Computed values

When V2Ti2HfN5 (Immm) is calculated with PBE, the calculated band gap is 0.0 eV. We ran PBE on epsilon-TaN (P-62m) (+0.8% uniaxial strain along [0001]) and found that its calculated band gap is 0.0 eV. In the lab, unstrained TaN (ε, hexagonal, P-62m) shows a band gap of 0 eV (a metal, no gap). We ran PBEsol on FePtCo (I4mm) and found that its calculated band gap is 0.0 eV. We ran HSE06 on GaScSb2 (P3m1) and found that its calculated band gap is 1.0 eV.